First-principles data

[RPBE//rev-vdW-DF2] H abstraction from adsorbed 1,3-CHD by the Co(0001) surface to form cyclo[CH2CHCHCHCHCH]* and H*, chd: 1,3-cyclohexadiene (remark: not checked against measurements): reaction energy with each species adsorbed separately = -0.37 eV
[optB88-vdW//rev-vdW-DF2] SiHF3* ⟶ SiF3* + H* at the Ni-terminated (100) facet of δ-phase Ni2Si (lattice constants b < a < c) (remark: not checked against measurements): reaction energy with each species adsorbed separately = -0.09 eV
[rev-vdW-DF2//r2SCAN+rVV10] bare Ru(0001) surface, reaction HfI4 → HfI3* + I* at a full inhibitor layer of aniline (bound by aniline → C6H6N* + ½ H2; 1.9 per nm²), 1.57 nm² periodic slab model (remark: not checked against measurements; the inhibitors move aside, over an unknown barrier): energy change of reaction from isolated reactants to adsorbed products = -3.66 eV
[rev-vdW-DF2//r2SCAN+rVV10] bare W(110) surface, reaction HfCl4 → HfCl3* + Cl* at a full inhibitor layer of diethyl disulfide (bound by Et2S2 → 2 C2H5S*; 2.7 per nm²), 1.48 nm² periodic slab model (remark: not checked against measurements; the inhibitors move aside, over an unknown barrier): energy change of reaction from isolated reactants to adsorbed products = -0.38 eV